DFT results

HSE06 run on wurtzite AlN [P63mc], Pt on Al's site, charge +2, spin 1/2, about Cs symmetry, nucleus: Al with 4 N at 1.86 to 1.95 Å, 3.23 Å from the atom with the most spin, mean of 2 alike (remark: the isotropic part lacks core polarization) finished: isotropic ²⁷Al HFCC = 13.0 MHz, axial part b of the aluminum-27 hyperfine interaction (A∥ = A_iso + 2b) = 1.56 MHz
DD-PBE0 on HSE06 geometries run on alpha-Al2O3, Ir_Al center, charge -3, spin 1/2, about C1 symmetry, nucleus: Al with 6 O at 1.84 to 1.97 Å, 4.44 Å from the atom with the most spin (remark: this charge is never the stable one; the isotropic part lacks core polarization) finished: isotropic ²⁷Al HFCC = 21.4 MHz, axial part b of the aluminum-27 hyperfine interaction (A∥ = A_iso + 2b) = 1.46 MHz